[HSE06 hybrid DFT] Hf2WPt [P4/mmm]: bulk elastic modulus = 189 GPa